First-principles data

| formula | case | method | remark | result |
|---|---|---|---|---|
| OH-terminated α-cristobalite SiO2(101) (4.9 single silanols/nm²) | etch step (*O)2SiF2 + H(g) → (*O)SiHF2 + *O• (H• breaking the Si-O back bond, from the Si side; once the site has reacted with 1 HF), surface unit cell of 1.63 nm² | transition-state theory on HSE06-D3(BJ)//r2SCAN+rVV10 | this method missed its lab check on barriers; semilocal DFT tends to lower or remove radicals' barriers | log10 of the rate of crossing the barrier in s⁻¹ (from the gas at 1 Torr, per free site, 25 °C) -38.8; log10 of the rate of crossing the barrier in s⁻¹ (from the gas at 1 Torr, per free site, 250 °C) -19.9; log10 of the rate of crossing the barrier in s⁻¹ (from the gas at 1 Torr, per free site, 600 °C) -9.9 |
| Si(111), with one H on each top Si atom | etch step (*Si)3Si• + CF3I(g) → (*Si)3SiI + CF3(g) (the dangling bond taking I from CF3I), 1.15 nm² cell | transition-state theory on r2SCAN+rVV10 | this method missed its lab check on barriers; a barrierless path may exist; semilocal DFT tends to lower or remove radicals' barriers | log10 of the rate of crossing the barrier in s⁻¹ (from the gas at 1 Torr, per free site, 25 °C) 1.7; log10 of the rate of crossing the barrier in s⁻¹ (from the gas at 1 Torr, per free site, 250 °C) 1.7; log10 of the rate of crossing the barrier in s⁻¹ (from the gas at 1 Torr, per free site, 600 °C) 1.9; log10 of the rate constant of crossing the barrier in s⁻¹ (from the adsorbed state, 25 °C) 8.5; log10 of the rate constant of crossing the barrier in s⁻¹ (from the adsorbed state, 250 °C) 10.3; log10 of the rate constant of crossing the barrier in s⁻¹ (from the adsorbed state, 600 °C) 11.3 |